{"formula": "wurtzite ZnO containing 33.3 at.% calcium relative to total cations", "case": "stress-free, one quasi-random Zn32Ca16O48 cell", "xc": "r2SCAN+rVV10", "volume per cation site [Å³]": 26.37, "c/a ratio": 1.514, "mean internal parameter u": 0.4010}
{"formula": "V_Zn–H complex near the a-HfO2/a-InGaZn4O7 interface", "case": "2.2 Å into the amorphous InGaZn4O7 from interface 1", "xc": "r2SCAN", "remark": "one site in one model; includes a wider rearrangement of the stack; the passivant doesn't stay bonded at the defect; its depth differs with its charge; not checked against measurements", "binding energy (positive if bound) relative to a free H atom (Fermi level at mid-gap of amorphous InGaZn4O7) [eV]": 4.14, "binding energy (positive if bound) relative to a free H atom (Fermi level at the CBM of amorphous InGaZn4O7) [eV]": 3.48}
{"formula": "gaseous MnO2", "case": "name: manganese dioxide", "xc": "CCSD(T)//ωB97X-D3(BJ)", "remark": "not checked against measurements; spin-contaminated; a ground state's spin is unsure", "adiabatic ionization energy [eV]": 10.02}
{"formula": "Al_2 supported on hydroxylated α-Al2O3 (0001) with 15.3 bridging OH/nm²", "case": "unreacted with the surface", "xc": "HSE06+D3(BJ)//r2SCAN+rVV10", "remark": "the same calculation in r2SCAN+rVV10 missed its lab check", "energy of the heaped or upright form less the flat-lying form [eV]": 0.00}
{"formula": "(2×1) Si(100) with F on every dimer atom, one each", "case": "etch step (*Ge)(*Si)(*SiF)SiF → the surface without it + SiF2(g) (SiF2 leaving, with its neighbour's F; Ge in place of one of the site's Si neighbours), 1.18 nm² cell", "xc": "r2SCAN+rVV10", "remark": "this method missed its lab check on desorption; for the first to leave a perfect terrace", "reaction energy (to the separated products) [eV]": 4.75}
{"formula": "substitutional Nb at a site 2.2 Å below the Ir(111) surface", "xc": "r2SCAN+rVV10 on rescaled rev-vdW-DF2 geometries", "remark": "the same calculation in rev-vdW-DF2 missed its lab check on pure metals", "substitution energy (Nb taken from solid Nb, Ir returned to solid Ir) [eV]": -2.91, "segregation energy (from the like site 4.4 Å deep, negative if this site is favored) [eV]": -0.68}
{"formula": "titanium nitride", "sg": "Fm-3m, cubic", "case": "randomly distributed C_N substitutional defects, 2.9 per 100 lattice sites, or 6% of the N sites", "xc": "PBEsol", "density [g/cm³]": 5.47, "volume change from the perfect crystal with as many sites (uncertain by 0.5 points or more) [%]": 0.4}
{"formula": "bare Ru(0001) surface", "case": "reaction Me* + H* → CH4 (ligand's removal by adsorbed hydrogen; following CH4 → Me* + H*), 1.01 nm² cell", "xc": "RPBE//r2SCAN+rVV10", "remark": "not checked against measurements", "reaction energy (to the separated products) [eV]": -0.23, "reaction energy (to the adsorbed products, before desorption) [eV]": 0.06, "desorption energy of the gaseous product [eV]": -0.29}